Calculated properties

Compound; System; Method; Remark; Core-level Al 2p3/2 binding energy (from the vacuum level of the adsorbate-free surface, calibrated to one measured line) [eV]
bare α-Al2O3 (0001) substrate; "surface Al atom (bonded to 3 O, and to Cl of the adsorbate; 0.4 Å above the adsorbate-free surface's top heavy atom; one of 2 alike) beside the adsorbed product of the step HfCl4 → HfCl3* + Cl*, at a coverage of 0.73/nm²"; PBEsol ΔSCF on r2SCAN+rVV10 geometries; "its lab check passed, but had no case like this; its calibration, in a metal, may not carry over; the product may have lower forms"; 78.58